Simulation summary

crystal  symmetry  case  method  remark  result  experimental value
AlGa7P2As6  R3m  point defect Si_Ga (site 6 of 7), 1 in 21  HSE06 hybrid DFT  doubtful: it includes the strain energy of another functional's geometry  substitutional energy 1.9 eV  -
RuMnCaSi2  I-4m2  (100)-oriented surface, 4.0 Å film  r2SCAN meta-GGA  -  DOS within ~0.2 eV of EF 0.517 states/eV per atom; spin polarization around the Fermi energy 32.70 %; largest single-site spin moment (m_max) 3.956 μ_B  -
TaVMo  -  (100) film, about 8 Å thick (on the ordered crystal's own axes), with Nb for the outermost V  GGA-PBEsol  -  work function Φ 4.1 eV  -
Zn2Cd4S3Te3  P3m1  -  SCAN  -  calculated max. energy gap near EF 0.424 eV; calculated energy of the lowest unoccupied state relative to the highest occupied state 0.424 eV  -
InAg3  Pmmn  -  HSE06 hybrid DFT  -  DOS within ~0.2 eV of EF 0.281 states/eV per atom  -
CdPb4S5  Immm  (100)-oriented surface, 8.2 Å film  rev-vdW-DF2  doubtful: the cells may differ in a second way, such as a distortion that only some of them made, so their differences needn't come from the stated change  ionization potential 4.8 eV  -
InN (indium nitride)  -  neutral point defect v_In, 36-atom cell, In-rich  r2SCAN meta-GGA  -  ΔEf 6.5 eV  -
TiZr2HfO8  C2/m  point defect H_O (next to 1 Hf and 2 Zr), 1 in 24  HSE06 hybrid DFT  doubtful: it includes the strain energy of another functional's geometry  substitutional energy 5.0 eV  -
TaLaN2O  Pmc21  -  vdW-DF-cx  -  calculated max. energy gap near EF 1.101 eV; calculated energy of the lowest unoccupied state relative to the highest occupied state 1.101 eV  TaLaN2O (perovskite): optical gap = 2.0 eV (powder, from absorption onset wavelength, diffuse reflectance)
GaCu2AuS4  I-42m  neutral point defect S_Au, 32-atom cell  r2SCAN meta-GGA  -  DOS within ~0.4 eV of EF 0.569 states/eV per atom  -
AuZr2Ge2  P4/mbm  (100)-oriented surface, 10.2 Å film  DFT-LDA  -  DOS within ~0.2 eV of EF 0.696 states/eV per atom  -
Zn4IrY  F-43m  -  r2SCAN meta-GGA  -  a 7.156 Å  -
ordered In0.25Al0.75N  Amm2  -  DD-r2SCANH  -  calculated max. energy gap near EF 3.862 eV; calculated energy of the lowest unoccupied state relative to the highest occupied state 3.862 eV  -
Si6CGe5  C2  -  GFN1-xTB (tight binding)  -  V/N 20 Å3/atom  -
NaAcPb2S4  I4/mmm  -  HSE06 hybrid DFT  -  formation energy per atom -1.3 eV per atom  -
ScOCl (scandium oxychloride)  -  point defect Te_Cl in a sheet, 1 in 8  PET-OMat-S+D3(BJ) (machine-learned potential)  -  substitutional energy 3.7 eV  -
Pt5MnP  P4/mmm  point defect Ag_Pt (11-fold site), 1 in 20  GGA-PBEsol  doubtful  net spin magnetisation per cell 18.06 μ_B  -
Ru3WTi4  P4/mmm  (110)-oriented surface, 10.8 Å film  GGA-PBEsol  -  work function Φ 4.6 eV  -
ZnZr3O  Cmcm  (110)-oriented surface, 6.5 Å film  HSE03  -  calculated VBM–CBM gap 0.0 eV  -
ordered AlAs0.875Sb0.125  Cm  neutral point defect Al_i, 48-atom cell, from the pure elements  DFT-LDA  doubtful: it includes the strain energy of another functional's geometry  ΔEf 2.7 eV  -
Cs2AlH4F  P4/mmm  -  DFT-LDA  -  isotropic shear modulus μ (Hill approximation) 18.82 GPa; VRH Young's modulus 46.37 GPa; C11 54.09 GPa; C12 1.39 GPa; C13 20.38 GPa; C33 84.02 GPa  -
Sn2Ca2SeS3  I4/mmm  -  WC  -  V/N 24 Å3/atom  -
NaHgF3  R3c  neutral Na-on-Hg antisite, 40-atom cell  DFT-LDA  -  net spin magnetisation per cell 0.999 μ_B; largest single-site spin moment (m_max) 0.063 μ_B  -
AgPd14Sc  P4/mmm  neutral point defect v_Pd (site 5 of 5), 32-atom cell  HSE06 hybrid DFT  -  DOS within ~0.4 eV of EF 0.769 states/eV per atom  -
GaSc5N6  C2/m  (010)-oriented surface, 14.1 Å film  HSE06 hybrid DFT  -  calculated VBM–CBM gap 1.6 eV  -
Pb2Cd2S3Se  R-3m  Sb substituting for Se, 1 in 4  DFT-LDA  -  substitutional energy 1.9 eV  -
ReTl2Cl6  Fm-3m  (111)-oriented surface, 22.5 Å film  HSE06 hybrid DFT  not the ground state  ionization potential 6.8 eV  -
Ir3Mn  P-6m2  (11-20)-oriented surface, 8.0 Å film  r2SCAN meta-GGA  -  calculated VBM–CBM gap 0.0 eV  -
rock-salt TiC  Fm-3m  -  MVS  -  DOS within ~0.4 eV of EF 0.133 states/eV per atom  -
CdMgSeTe  Cc  (010)-oriented surface, 8.8 Å film  HSE06 hybrid DFT  -  mean nearest-neighbor separation 2.617 Å; film thickness (nucleus to nucleus) 7.218 Å; shortest interatomic contact 2.517 Å  -
W2CoPt4Cu  Pmmm  -  r2SCAN meta-GGA  -  DOS within ~0.4 eV of EF 0.990 states/eV per atom; largest single-site spin moment (m_max) 1.962 μ_B  -
BiPdYb  F-43m  (110)-oriented surface, 11.7 Å film  HSE03  -  work function Φ 3.8 eV  -